First-principles data

Task: estimate the HSE06-D3//r²SCAN+rVV10 result for AlHMe2 adsorbed on Si(100)-(2×1), with one Cl on each dimer atom (coverage 0.85 per nm², reacted: split into AlCH4Cl (with Cl from the surface, on Cl) and CH3 (on Si), 1 Al-C bond opened) (remark: not checked against measurements; counts from the monomer, though the vapour can be largely dimers; other products may be lower).
Answer: adsorption energy of the reacted state relative to the gas-phase molecule (negative if exothermic) -1.48 eV